Simulation summary

r²SCAN run on KP3Zn4 (R-3m) finished: B0 = 57 GPa
PBEsol run on Ag3Pd6Te (P21/m) finished: B0 = 155 GPa